Calculated properties

* ordered Mg0.5Zn0.5SnO3 (space group R3, rhombohedral): r2SCAN density 6.28 g/cm³, energy above competing phases 26 meV/atom, cohesive energy 4.70 eV/atom
* GaBaH5 (space group P2_1, monoclinic): r2SCAN density 4.19 g/cm³, energy above competing phases 53 meV/atom, cohesive energy 2.65 eV/atom
* ordered Cs0.5Rb0.5CuO (space group Amm2, orthorhombic): r2SCAN+rVV10 density 4.33 g/cm³, energy above competing phases 17 meV/atom, cohesive energy 3.66 eV/atom
* CaSbSe2I (space group C2/m): r2SCAN+rVV10 density 4.78 g/cm³, energy above competing phases 22 meV/atom, cohesive energy 3.52 eV/atom
* ordered PtGe0.5Si0.5Se (space group R3, rhombohedral): r2SCAN+rVV10 density 10.00 g/cm³, energy above competing phases 12 meV/atom, cohesive energy 5.09 eV/atom
* In2Pb4Sn (space group R-3m): LDA density 10.13 g/cm³, states at Fermi level 0.51 per eV per atom
* Ti2PoO6 (space group P-31m): r2SCAN density 6.22 g/cm³, energy above competing phases 3 meV/atom, cohesive energy 5.75 eV/atom
* ScGeTe3 (space group R-3): optB86b-vdW density 5.42 g/cm³
* Hf2TeI2 (space group R-3m, rhombohedral): r2SCAN+rVV10 density 8.92 g/cm³, energy above competing phases 211 meV/atom, cohesive energy 4.43 eV/atom
* InGa2Se3 (space group C2/m): r2SCAN+rVV10 density 5.18 g/cm³, energy above competing phases 16 meV/atom, cohesive energy 3.46 eV/atom
* skutterudite Os4YP12: r2SCAN density 7.69 g/cm³, energy above competing phases 48 meV/atom, cohesive energy 5.20 eV/atom, states at Fermi level 0.26 per eV per atom
* Ba2S3 (space group I41md): r2SCAN+rVV10 density 4.33 g/cm³, cohesive energy 4.69 eV/atom [measured: density 4.13 g/cm³ (single crystal, X-ray density, X-ray diffraction)]
* NbKBr2Cl6 (space group P-1, triclinic), no spin: optB86b-vdW density 2.94 g/cm³
* Cs2S (space group Fm-3m): r2SCAN density 3.64 g/cm³, energy above competing phases -160 meV/atom, cohesive energy 2.67 eV/atom [measured: Cs2S (Pnma): density 4.15 g/cm³ (pycnometric), cohesive energy 2.74 eV per atom (heats of formation)]
* GaTl2NaSb2 (space group Ibam, orthorhombic): r2SCAN+rVV10 density 7.15 g/cm³, energy above competing phases 52 meV/atom, cohesive energy 2.58 eV/atom, states at Fermi level 0.18 per eV per atom
* Rh2Nb3Li17Te8 (space group P4/nmm, tetragonal): PBEsol density 4.32 g/cm³, states at Fermi level 0.20 per eV per atom
* Y4SrSe5 (space group R-3m, rhombohedral): r2SCAN+rVV10 density 5.63 g/cm³, energy above competing phases 6 meV/atom, cohesive energy 5.39 eV/atom, states at Fermi level 0.38 per eV per atom
* LiMnS2 (space group P4/mmm): r2SCAN density 3.35 g/cm³, energy above competing phases 116 meV/atom, cohesive energy 3.73 eV/atom, states at Fermi level 0.32 per eV per atom
* pyrochlore Ti2Dy2O7: r2SCAN density 6.90 g/cm³, energy above competing phases 14 meV/atom [measured: density 6870 kg/m³]
* KIO2F2 (space group Pca2_1, orthorhombic): r2SCAN+rVV10 density 3.91 g/cm³, energy above competing phases 11 meV/atom, cohesive energy 3.23 eV/atom
* Ta5Mo2Re (space group P4mm): r2SCAN density 15.82 g/cm³, cohesive energy 7.59 eV/atom, states at Fermi level 0.68 per eV per atom
* Be2CuTi (space group R-3m, rhombohedral): r2SCAN density 4.81 g/cm³, cohesive energy 4.24 eV/atom, states at Fermi level 0.488 per eV per atom
* CaBeSiO4 (space group Cc): r2SCAN density 3.05 g/cm³, energy above competing phases 19 meV/atom, cohesive energy 6.31 eV/atom
* CoScSi (space group Pnma, orthorhombic): r2SCAN density 5.07 g/cm³, energy above competing phases -57 meV/atom, cohesive energy 5.26 eV/atom, states at Fermi level 0.42 per eV per atom